Computed values

Within r²SCAN, AsO6Y3 [Cmc21, orthorhombic] is found to have an electron density of states mass of 2.7 m_e, an effective density of conduction states at 300 K of 1.1e+20 per cm³, a distance to the next conduction band of 0.59 eV, a hole mass of 3.0 m_e, a hole density of states mass of 7.2 m_e and an effective density of valence states at 300 K of 4.9e+20 per cm³. Within r²SCAN, BeS2Zn [Pna21, orthorhombic] is found to have an electron density of states mass of 1.6 m_e, an effective density of conduction states at 300 K of 5.3e+19 per cm³, a distance to the next conduction band of 0.00 eV, a hole mass of 1.1 m_e, a hole density of states mass of 1.6 m_e and an effective density of valence states at 300 K of 4.9e+19 per cm³. Within r²SCAN, Cu4GeS4 [P21/c, monoclinic] is found to have an electron density of states mass of 0.17 m_e, an effective density of conduction states at 300 K of 1.8e+18 per cm³, a distance to the next conduction band of 0.58 eV, a hole mass of 0.99 m_e, a hole density of states mass of 1.2 m_e and an effective density of valence states at 300 K of 3.2e+19 per cm³. Fr2RbH3 [I4/mmm] was studied in r2SCAN+rVV10, where its electron density of states mass equals 1.1 m_e, its effective density of conduction states at 300 K equals 3e+19 per cm³, its distance to the next conduction band equals 0.27 eV, its hole mass equals 0.77 m_e, its hole density of states mass equals 1.9 m_e and its effective density of valence states at 300 K equals 6.5e+19 per cm³. CaSn2Te3 [Immm] was studied in r2SCAN+rVV10, where its electron density of states mass equals 0.79 m_e, its effective density of conduction states at 300 K equals 1.8e+19 per cm³, its distance to the next conduction band equals 0.14 eV, its hole mass equals 0.14 m_e, its hole density of states mass equals 0.27 m_e and its effective density of valence states at 300 K equals 3.5e+18 per cm³. EuLiPS4 [I41/acd, tetragonal] was studied in r²SCAN, where its electron density of states mass equals 2.2 m_e, its effective density of conduction states at 300 K equals 8.2e+19 per cm³, its distance to the next conduction band of its spin equals 0.00 eV, its distance to the conduction bottom of the other spin equals 0.07 eV, its hole density of states mass equals 29 m_e and its effective density of valence states at 300 K equals 4e+21 per cm³. AcBa2NaTe4 [P2/m, monoclinic] was studied in r2SCAN+rVV10, where its electron density of states mass equals 0.61 m_e, its effective density of conduction states at 300 K equals 1.2e+19 per cm³, its distance to the next conduction band equals 1.59 eV, its hole mass equals 1.1 m_e, its hole density of states mass equals 2.1 m_e and its effective density of valence states at 300 K equals 7.6e+19 per cm³. Within r²SCAN, Y3Ge6N11 [P4bm] is found to have an electron density of states mass of 0.63 m_e, an effective density of conduction states at 300 K of 1.3e+19 per cm³, a distance to the next conduction band of 0.10 eV, a hole mass of 2.4 m_e, a hole density of states mass of 2.7 m_e and an effective density of valence states at 300 K of 1.1e+20 per cm³. C14H8Cl2O2 [P2/c] was studied in r2SCAN+rVV10, where its electron density of states mass equals 6.7 m_e, its effective density of conduction states at 300 K equals 4.4e+20 per cm³, its distance to the next conduction band equals 0.00 eV, its hole mass equals 17 m_e, its hole density of states mass equals 9.7 m_e and its effective density of valence states at 300 K equals 7.6e+20 per cm³. NbHTeSe [R3m] was studied in r2SCAN+rVV10, where its electron density of states mass equals 1.8 m_e, its effective density of conduction states at 300 K equals 6e+19 per cm³, its distance to the next conduction band equals 0.92 eV, its hole mass equals 0.85 m_e, its hole density of states mass equals 2.6 m_e and its effective density of valence states at 300 K equals 1e+20 per cm³. Within r²SCAN, AlBiCaO4 [Cmcm, orthorhombic] is found to have an electron density of states mass of 1.5 m_e, an effective density of conduction states at 300 K of 4.4e+19 per cm³, a distance to the next conduction band of 0.50 eV, a hole mass of 0.81 m_e, a hole density of states mass of 2.3 m_e and an effective density of valence states at 300 K of 8.7e+19 per cm³. CuNbO3 [R-3c, rhombohedral] was studied in r²SCAN, where its electron density of states mass equals 1.9 m_e, its effective density of conduction states at 300 K equals 6.4e+19 per cm³, its distance to the next conduction band equals 0.88 eV, its hole mass equals 3.3 m_e, its hole density of states mass equals 11 m_e and its effective density of valence states at 300 K equals 9.3e+20 per cm³. Within r2SCAN+U, La3Cr2CmV2O12 [Pmm2] is found to have an electron density of states mass of 2.9 m_e, an effective density of conduction states at 300 K of 1.3e+20 per cm³, a distance to the next conduction band of its spin of 0.26 eV, a hole mass of 6.7 m_e, a hole density of states mass of 5.7 m_e and an effective density of valence states at 300 K of 3.4e+20 per cm³. Within r2SCAN+rVV10, BrCClTb2 [P3m1, trigonal] is found to have an electron density of states mass of 1.5 m_e, an effective density of conduction states at 300 K of 4.5e+19 per cm³, a distance to the next conduction band of 3.40 eV, a hole mass of 1.3 m_e, a hole density of states mass of 7.0 m_e and an effective density of valence states at 300 K of 4.6e+20 per cm³. BeCl6GeNa2 [R3, rhombohedral] was studied in r2SCAN+rVV10, where its electron density of states mass equals 3.8 m_e, its effective density of conduction states at 300 K equals 1.8e+20 per cm³, its distance to the next conduction band equals 0.22 eV, its hole mass equals 7.1 m_e, its hole density of states mass equals 14 m_e and its effective density of valence states at 300 K equals 1.4e+21 per cm³. Within r2SCAN+U, BrF4LiU [C2/m, monoclinic] is found to have an electron density of states mass of 26 m_e, an effective density of conduction states at 300 K of 3.3e+21 per cm³, a distance to the next conduction band of its spin of 0.40 eV, a hole density of states mass of 24 m_e, an effective density of valence states at 300 K of 2.9e+21 per cm³ and a distance to the next valence band of its spin of 0.19 eV. Within r2SCAN+rVV10, Ni(NH3)4(SCN)2 [C2/m, monoclinic] is found to have an electron density of states mass of 4.2 m_e, an effective density of conduction states at 300 K of 2.1e+20 per cm³, a distance to the next conduction band of its spin of 0.04 eV, a distance to the conduction bottom of the other spin of 0.55 eV, a hole mass of 15 m_e and a hole density of states mass of 12 m_e. Within r²SCAN, F6InKZr [P-31c, trigonal] is found to have an electron density of states mass of 1.1 m_e, an effective density of conduction states at 300 K of 3.1e+19 per cm³, a distance to the next conduction band of 1.13 eV, a hole mass of 2.0 m_e, a hole density of states mass of 2.1 m_e and an effective density of valence states at 300 K of 7.7e+19 per cm³. terbium orthoborate [Ama2, orthorhombic] was studied in r²SCAN, where its electron density of states mass equals 0.54 m_e, its effective density of conduction states at 300 K equals 1e+19 per cm³, its distance to the next conduction band equals 0.61 eV, its hole mass equals 1.8 m_e, its hole density of states mass equals 4.3 m_e and its effective density of valence states at 300 K equals 2.3e+20 per cm³. Within r²SCAN, CaBeSbH [P3m1] is found to have an electron density of states mass of 1.4 m_e, an effective density of conduction states at 300 K of 4e+19 per cm³, a distance to the next conduction band of 0.94 eV, a hole mass of 0.40 m_e, a hole density of states mass of 0.71 m_e and an effective density of valence states at 300 K of 1.5e+19 per cm³. C7H7N3O2S [P-1] was studied in r2SCAN+rVV10, where its electron density of states mass equals 4.7 m_e, its effective density of conduction states at 300 K equals 2.6e+20 per cm³, its distance to the next conduction band equals 0.25 eV, its hole mass equals 8.6 m_e, its hole density of states mass equals 6.9 m_e and its effective density of valence states at 300 K equals 4.5e+20 per cm³. Within r2SCAN+rVV10, H3LiSe2 [C2/m, monoclinic] is found to have an electron density of states mass of 0.45 m_e, an effective density of conduction states at 300 K of 7.6e+18 per cm³, a distance to the next conduction band of 0.31 eV, a hole mass of 1.3 m_e, a hole density of states mass of 5.9 m_e and an effective density of valence states at 300 K of 3.6e+20 per cm³. Within r²SCAN, Cs2H6Pd [Fm-3m, cubic] is found to have an electron density of states mass of 2.2 m_e, an effective density of conduction states at 300 K of 7.9e+19 per cm³, a distance to the next conduction band of 1.53 eV, a hole mass of 3.1 m_e, a hole density of states mass of 12 m_e and an effective density of valence states at 300 K of 1.1e+21 per cm³. Within r2SCAN+rVV10, Br3GaNa [P21/m, monoclinic] is found to have an electron density of states mass of 1.1 m_e, an effective density of conduction states at 300 K of 2.8e+19 per cm³, a distance to the next conduction band of 0.48 eV, a hole mass of 3.5 m_e, a hole density of states mass of 6.4 m_e and an effective density of valence states at 300 K of 4e+20 per cm³. Within r2SCAN+U+rVV10, Br6Cs2KV [Fm-3m, cubic] is found to have an electron density of states mass of 4.4 m_e, an effective density of conduction states at 300 K of 2.3e+20 per cm³, a distance to the next conduction band of its spin of 1.17 eV, a distance to the conduction bottom of the other spin of 1.20 eV, a hole mass of 6.9 m_e and a hole density of states mass of 6.4 m_e. Within r²SCAN, calcium gallate [Fd-3m, cubic] is found to have an electron density of states mass of 0.32 m_e, an effective density of conduction states at 300 K of 4.5e+18 per cm³, a distance to the next conduction band of 2.85 eV, a hole mass of 5.3 m_e, a hole density of states mass of 14 m_e and an effective density of valence states at 300 K of 1.3e+21 per cm³. Sr2Pb2Cu3CmO8 [P2/m, monoclinic] was studied in r²SCAN, where its electron density of states mass equals 1.5 m_e, its effective density of conduction states at 300 K equals 4.5e+19 per cm³, its distance to the next conduction band of its spin equals 0.00 eV, its hole mass equals 0.95 m_e, its hole density of states mass equals 2.5 m_e and its effective density of valence states at 300 K equals 9.8e+19 per cm³. AgBiLa2S5 [Pnma, orthorhombic] was studied in r²SCAN, where its electron density of states mass equals 2.9 m_e, its effective density of conduction states at 300 K equals 1.2e+20 per cm³, its distance to the next conduction band equals 0.00 eV, its hole mass equals 0.81 m_e, its hole density of states mass equals 0.79 m_e and its effective density of valence states at 300 K equals 1.8e+19 per cm³. Within r2SCAN+rVV10, Na4S8U3 [R-3m, rhombohedral] is found to have an electron density of states mass of 5.4 m_e, an effective density of conduction states at 300 K of 3.2e+20 per cm³, a distance to the next conduction band of its spin of 0.02 eV, a distance to the conduction bottom of the other spin of 1.04 eV, a hole mass of 20 m_e and a hole density of states mass of 12 m_e. CaTiO3 [Imma] was studied in r²SCAN, where its electron density of states mass equals 1.6 m_e, its effective density of conduction states at 300 K equals 5.1e+19 per cm³, its distance to the next conduction band equals 0.03 eV, its hole mass equals 1.8 m_e, its hole density of states mass equals 3.6 m_e and its effective density of valence states at 300 K equals 1.7e+20 per cm³. Within r²SCAN, AsCsH2Zn2 [Cmcm, orthorhombic] is found to have an electron density of states mass of 2.0 m_e, an effective density of conduction states at 300 K of 6.9e+19 per cm³, a distance to the next conduction band of 0.58 eV, a hole mass of 1.3 m_e, a hole density of states mass of 2.3 m_e and an effective density of valence states at 300 K of 8.5e+19 per cm³. Within r²SCAN, H8LuMg2Mn [P-3m1, trigonal] is found to have an electron density of states mass of 1.1 m_e, an effective density of conduction states at 300 K of 2.9e+19 per cm³, a distance to the next conduction band of 0.00 eV, a hole mass of 2.9 m_e, a hole density of states mass of 13 m_e and an effective density of valence states at 300 K of 1.2e+21 per cm³.